DFT results

ZrTaCoSi2 (I-4m2, tetragonal) by DFT-r2SCAN => magnetization M 0.41 Bohr magnetons per atom
Mn5Te4 (I4/m, tetragonal) by DFT-r2SCAN => magnetization M 1.75 Bohr magnetons per atom
CoGe2F6 (P-1, triclinic) by DFT-HSE06 => magnetization M 0.33 Bohr magnetons per atom
CaNiO3 (Pm-3m, cubic) by AM05+U (remark: doubtful) => magnetization M 0.01 Bohr magnetons per atom
NiTi (P31m), +1% uniaxial strain along [0001] by DFT-r2SCAN => magnetization M 0.18 Bohr magnetons per atom
MnCo4Al2In (Pmmm, orthorhombic) by PBEsol+SOC => magnetization M 0.59 Bohr magnetons per atom
CoNi5O8 (F-43m, cubic), under biaxial strain of -1% in the (111) plane by DFT-PBEsol (remark: doubtful) => magnetization M 0.07 Bohr magnetons per atom
TiVPtS6 (Cm, monoclinic), (010) biaxial strain, ε∥ = -3%, ε⊥ = 0 by r²SCAN+D3(BJ) => magnetization M 0.11 Bohr magnetons per atom
CoV (Pm-3m, cubic) by DFT-PBEsol => magnetization M 0.91 Bohr magnetons per atom
Sc3CoPb3Ge2 (P-62m, hexagonal) by DFT-r2SCAN => magnetization M 0.14 Bohr magnetons per atom
Cs2CuTlF6 (Fm-3m, cubic) by MS1 => magnetization M 0.20 Bohr magnetons per atom
ZrTaCr2C4 (R-3m) by DFT-r2SCAN => magnetization M 0.55 Bohr magnetons per atom